DD-RSH-CAM gives Re on Ga's site in wurtzite GaN (P63mc) a nearest-neighbour Re–N distance, charge state +1 of 1.91 Å, a displacement of Re from the lattice site in charge state +1 of 0.16 Å, a nearest-neighbour Re–N distance, charge state 0 of 1.98 Å and a displacement of Re from the lattice site in charge state 0 of 0.21 Å.

r2SCAN gives a Re-for-Al substitution in wurtzite AlN a nearest-neighbour Re–N distance, charge state 0 of 2.01 Å, a displacement of Re from the lattice site in charge state 0 of 0.40 Å, a nearest-neighbour Re–N distance, charge state -1 of 2.08 Å, a displacement of Re from the lattice site in charge state -1 of 0.18 Å, a nearest-neighbour Re–N distance, charge state -2 of 1.89 Å and a displacement of Re from the lattice site in charge state -2 of 0.65 Å.

DD-RSH-CAM gives a Re-for-Si substitution in alpha-Si3N4 (Wyckoff position 6c, coordinated by 4 N at an average distance of 1.74 Å) a nearest-neighbour Re–N distance, charge state -4 of 2.10 Å, a displacement of Re from the lattice site in charge state -4 of 0.58 Å, a nearest-neighbour Re–N distance, charge state -5 of 2.05 Å and a displacement of Re from the lattice site in charge state -5 of 0.68 Å.